Q: What does RPBE//rev-vdW-DF2 give for cyclo[C(CHCH2)CHCHCHCH]* + O* → cyclo[C(CHCH)CHCHCHCH]* + OH* on Rh(100)?
A: The activation barrier from the separately adsorbed reactants is 1.36 eV.

Task: estimate the optB88-vdW//rev-vdW-DF2 result for the reaction Ru(CH3)Cp(CO)2* + O* → Ru(CH2)Cp(CO)2* + OH* on Ru(0001) precovered with 10.1 O per nm² (1.59 nm² cell) (remark: the same calculation in rev-vdW-DF2 missed its lab check on clean surfaces' barriers; the barrier may be too high, as the path starts above the reactants' lowest state).
Answer: activation barrier from the separately adsorbed reactants 1.68 eV